r2SCAN-D4//ωB97X-D3(BJ) run on dissociative electron capture by gaseous NiHBr to give NiH⁻ and atomic bromine (remark: not checked against measurements; a ground state's spin is unsure) finished: thermochemical onset at 0 K = 2.57 eV
r2SCAN run on Si (silicon) (space group No. 227), Sn_Si at a Lomer edge dislocation, Burgers vector 1/2⟨110⟩, line along ⟨110⟩, glide plane (001), core structure: 5/7 ring, one defect per 15.4 Å of line (remark: the crystal between the cell's cores is strongly sheared) finished: Sn nearest-neighbour distance at the dislocation core (q = 0) = 2.61 angstrom, Loewdin partial charge of the tin atom at the dislocation core, for overall defect charge 0 = 0.16 e, distance r from the core center, most stable site, charge state 0 = 3.0 angstrom, excess Voronoi cell volume in the defect-free core at its preferred segregation site (charge state 0) = 20.7 %